According to r2SCAN, an added hydrogen atom in amorphous Cu60Zr40 (in one cell, at the highest saddle of the easiest endless path, with nearby atoms Cu 1.70, Zr 2.01, Zr 2.06 Å away) (remark: a learned potential made the glass) has an imaginary vibrational frequency of H in the fixed host (lowest of three modes) of 658 cm⁻¹, a vibrational frequency of H in the fixed host (middle of three modes) of 925 cm⁻¹ and a vibrational frequency of H in the fixed host (highest of three modes) of 1534 cm⁻¹.
At the HISS level, Si dangling bond with two Si and one O back bonds near the Si(001)/SiO2 interface (1.2 Å into the Si from interface 1, total charge +1, reaction: Si-H + H on an anion → bare Si + H2) (remark: one path at one site in one model; the same calculation in HSE06 missed its lab check) shows a reverse barrier of 0.64 eV.